First-principles data

crystal; symmetry; theory; result
YPd4Au7; P-1; DFT (r2SCAN); "electric field gradient Vzz at Y 1.94 ×10²¹ V/m²; asymmetry parameter of the electric field gradient at Y 0.83"
SrCaO2; I41/amd; DFT (r2SCAN); "electric field gradient Vzz at Sr 3.82 ×10²¹ V/m²; asymmetry parameter of the electric field gradient at Sr 0.00; absolute value of eQV_zz/h at the strontium nucleus 28.2 MHz; maximum strontium nuclear quadrupole resonance (NQR) frequency 4.70 MHz; electric field gradient Vzz at Ca -2.56 ×10²¹ V/m²; asymmetry parameter of the electric field gradient at Ca 0.00"
Ca7As3N2; Cmmm; r2SCAN+rVV10; "electric field gradient Vzz at N -1.21 ×10²¹ V/m²; asymmetry parameter of the electric field gradient at N 0.50; absolute value of eQV_zz/h at the nitrogen nucleus 0.596 MHz; maximum nitrogen nuclear quadrupole resonance (NQR) frequency 0.521 MHz"
CsHo3Te5; Pnma; r2SCAN+rVV10; "electric field gradient Vzz at Cs -6.11 ×10²¹ V/m²; asymmetry parameter of the electric field gradient at Cs 0.80; absolute value of eQV_zz/h at the cesium nucleus 0.507 MHz; maximum cesium nuclear quadrupole resonance (NQR) frequency 0.101 MHz"
LiSr3TaO6; R-3c; DFT (r2SCAN); "electric field gradient Vzz at O -0.85 ×10²¹ V/m²; asymmetry parameter of the electric field gradient at O 0.37; absolute value of eQV_zz/h at the oxygen nucleus 0.528 MHz; maximum oxygen nuclear quadrupole resonance (NQR) frequency 0.154 MHz"
YO; P-3m1; r2SCAN+rVV10; "electric field gradient Vzz at Y 3.44 ×10²¹ V/m²; asymmetry parameter of the electric field gradient at Y 0.00; electric field gradient Vzz at O -0.64 ×10²¹ V/m²; asymmetry parameter of the electric field gradient at O 0.00; absolute value of eQV_zz/h at the oxygen nucleus 0.396 MHz; maximum oxygen nuclear quadrupole resonance (NQR) frequency 0.119 MHz"
SmCrS3; Pnma; DFT (r2SCAN); "electric field gradient Vzz at Cr -2.22 ×10²¹ V/m²; asymmetry parameter of the electric field gradient at Cr 0.65; absolute value of eQV_zz/h at the chromium nucleus 8.05 MHz; maximum chromium nuclear quadrupole resonance (NQR) frequency 4.29 MHz"
Mn3CoP4; Pm; DFT (r2SCAN); "electric field gradient Vzz at Co 1.34 ×10²¹ V/m²; asymmetry parameter of the electric field gradient at Co 0.39; absolute value of eQV_zz/h at the cobalt nucleus 13.6 MHz; maximum cobalt nuclear quadrupole resonance (NQR) frequency 2.87 MHz"
CsU2(PO4)3; P21/c; r2SCAN+U; "electric field gradient Vzz at Cs 3.36 ×10²¹ V/m²; asymmetry parameter of the electric field gradient at Cs 0.63; absolute value of eQV_zz/h at the cesium nucleus 0.279 MHz; maximum cesium nuclear quadrupole resonance (NQR) frequency 0.057 MHz"
Sr2Ca2MnFe3O12; Pm; r2SCAN+U; "electric field gradient Vzz at Mn 0.96 ×10²¹ V/m²; asymmetry parameter of the electric field gradient at Mn 0.58; absolute value of eQV_zz/h at the manganese nucleus 7.63 MHz; maximum manganese nuclear quadrupole resonance (NQR) frequency 2.16 MHz"
Zr3Ni12Al; P4/mmm; DFT (r2SCAN); "electric field gradient Vzz at Al -0.25 ×10²¹ V/m²; asymmetry parameter of the electric field gradient at Al 0.00; absolute value of eQV_zz/h at the aluminum nucleus 0.903 MHz; maximum aluminum nuclear quadrupole resonance (NQR) frequency 0.271 MHz"
KScSnF6; P3; DFT (r2SCAN); "electric field gradient Vzz at K -0.27 ×10²¹ V/m²; asymmetry parameter of the electric field gradient at K 0.00; absolute value of eQV_zz/h at the potassium nucleus 0.396 MHz; maximum potassium nuclear quadrupole resonance (NQR) frequency 0.198 MHz; electric field gradient Vzz at Sc 4.03 ×10²¹ V/m²; asymmetry parameter of the electric field gradient at Sc 0.00"